[r²SCAN] MoSi2 (I4/mmm), C11b structure: Bader charge of Si (on the site beside 5 Si and 5 Mo) = -0.05 e, Bader charge of Mo (on the site beside 10 Si) = 0.10 e
[r²SCAN on r²SCAN+rVV10 geometries] Cl-terminated Si(100)-(2×1) (one Cl per dimer atom), surface Si atom (bonded to Cl and 2 Si, and to N of the adsorbate; 1.5 Å below the adsorbate-free surface's top heavy atom) beside reacted NF3 (split into N (on Si) and 3 × F (on Si)), 0.85 nm⁻² coverage (remark: other products may be lower): ground-state q_Bader(Si) = 1.84 e, final-state Bader charge of Si, including the core-hole charge = 0.81 e
[r²SCAN on r²SCAN+rVV10 geometries] clean NiSi(010) surface (indexed in Pnma with b as the shortest axis), surface Si atom (bonded to 4 Ni and Si, and to C of the adsorbate; level with the adsorbate-free surface's top heavy atom; one of 2 alike) beside reacted GaMe3 (split into CH3Ga (on Ni and Si) and 2 × CH3 (on Si)), 0.89 nm⁻² coverage (remark: the thin slab distorts; the surface is metastable, as it has a lower form; other products may be lower): ground-state q_Bader(Si) = 1.05 e, final-state Bader charge of Si, including the core-hole charge = 0.10 e, CLS_max − CLS_min for Si 2p3/2 over like atoms (initial state) = 0.07 eV
[r²SCAN on r²SCAN+rVV10 geometries] clean AlN(10-10), Si atom (in SiH3; bonded to 3 H, and to N of the surface) of reacted SiH4 (split into SiH3 (on N) and H (on Al)), 1.08 nm⁻² coverage (remark: other products may be lower): ground-state q_Bader(Si) = 2.71 e, final-state Bader charge of Si, including the core-hole charge = 2.00 e, ΔN_Bader of the adsorbate (core-hole state minus ground state, overestimates charge transfer) = 0.49